First-principles data

A surface Ru atom (bonded to 9 Ru, and to N and C of the adsorbate; 0.1 Å above the adsorbate-free surface's top heavy atom; one of 2 alike) beside intact adsorbed 1,2,4-triazole on bare Ru(0001) slab (adsorbed at an areal density of 0.99/nm²) was studied in PBEsol ΔSCF on r2SCAN+rVV10 geometries (remark: its lab check passed, but had no case like this), where its binding energy of the Ru 3d5/2 photoemission line (zero at the Fermi level, calibrated using one measured line) equals 279.78 eV and its Ru 3d5/2 relative binding energy (substrate line set to zero) equals -0.21 eV.